{"formula": "bilayer MoSSe along the AbA BcB → AbA CaC sliding path (bottom layer Se-Mo-S, top layer S-Mo-Se, read upward)", "case": "layers pressed together at 4 GPa, registry given from bottom to top, anions as capital letters", "xc": "rev-vdW-DF2", "remark": "not checked against measurements; sensitive to the choice of valence shells", "barrier height along the sliding path [meV per unit cell]": 41.46, "area-normalized sliding barrier [meV/Å²]": 4.595, "interlayer shear strength [MPa]": 1236}